At the HSE06 level, N_O in the TiN(001)/a-HfO2/TiN(001) stack (in amorphous HfO2, 4.5 Å from the outermost electrode layer at interface 1, site with 3 Hf nearest neighbours, areal density 8.6×10¹³ cm⁻²) (remark: one site in one model; the defect moves or rebonds away from this site; includes a wider rearrangement of the stack; only its sign was checked against measurements) shows a ΔΦ_e, positive for increasing effective work function of 0.32 eV.